Calculated properties

r²SCAN run on PbAs2O4 (P21/c), (11-1) surface finished: surface energy σ = 0.32 J m⁻²
r2SCAN+rVV10 run on (010)-oriented Ga₂TeSe₂ surface (Cc) finished: surface energy σ = 0.47 J m⁻²
r2SCAN+rVV10 run on (211)-oriented Ba₄SiAs₄ surface (P4̄3n) finished: surface energy σ = 0.80 J m⁻²
r²SCAN run on Pd9Si2 (Pnma), (001) surface finished: surface energy σ = 1.50 J m⁻²
r²SCAN run on Ba₂Pd₃ intermetallic (Cmce), (041) surface plane finished: surface energy σ = 0.75 J m⁻²
r2SCAN+rVV10 run on SrY₂O₄ (strontium yttrium oxide) (Fd3̄m), (100) surface plane finished: surface energy σ = 1.31 J m⁻²
r2SCAN+rVV10 run on (100)-oriented SrGa(HAsO₄)(AsO₄)·2H₂O surface (P2₁) finished: surface energy σ = 0.77 J m⁻²
r²SCAN run on Ni₄Au₂Si₇ (nickel gold silicide) (C2/m), (401̄) surface plane, spin-restricted finished: surface energy σ = 1.35 J m⁻²
r²SCAN run on Ba2PrGaS5 (Fmmm), (101) surface finished: surface energy σ = 0.54 J m⁻²
r2SCAN+rVV10 run on (201)-oriented InRe₄C₁₄O₁₄I₃ surface (C2/c) finished: surface energy σ = 0.10 J m⁻²
r2SCAN+D4 run on (041)-oriented HfGeTe₄ surface (Cmc2₁) finished: surface energy σ = 0.23 J m⁻²
r2SCAN+rVV10 run on Zr₃S (zirconium sulfide) (P4₂/n), (130) surface plane finished: surface energy σ = 1.83 J m⁻²
r²SCAN run on ZrMnFe intermetallic (Amm2), (011) surface plane finished: surface energy σ = 2.12 J m⁻²
LDA run on Sc₃Ag₄Al₄ intermetallic (Immm), (100) surface plane finished: surface energy σ = 1.47 J m⁻²
r²SCAN run on (114)-oriented CaBi₂S₂F₄ surface (I4/mmm) finished: surface energy σ = 0.51 J m⁻²
r2SCAN+rVV10 run on ThNbGe₂ (thorium niobium germanide) (Pnma), (001) surface plane finished: surface energy σ = 1.63 J m⁻²
r²SCAN run on (001)-oriented Y₈Sc₇SbO₂₄ surface (P1̄) finished: surface energy σ = 1.24 J m⁻²
r²SCAN run on SrCa3Ni4(SO4)8 (C2), (10-1) surface finished: surface energy σ = 0.72 J m⁻²
r²SCAN run on ZrRuSi (P-62m), (10-11) surface finished: surface energy σ = 2.40 J m⁻²
r²SCAN run on ZrOs (Pm-3m), (100) surface finished: surface energy σ = 2.69 J m⁻²
r2SCAN+rVV10 run on (321)-oriented full-Heusler Na₂TlSb surface finished: surface energy σ = 0.48 J m⁻²
r²SCAN run on ZrPd2Cu (I4/mmm), (111) surface finished: surface energy σ = 1.96 J m⁻²
r2SCAN+rVV10 run on Pd5Se8 (F-43m), (111) surface finished: surface energy σ = 0.58 J m⁻²
r²SCAN run on Co₆Sn₂B (cobalt tin boride) (Fm3̄m), (100) surface plane finished: surface energy σ = 1.60 J m⁻²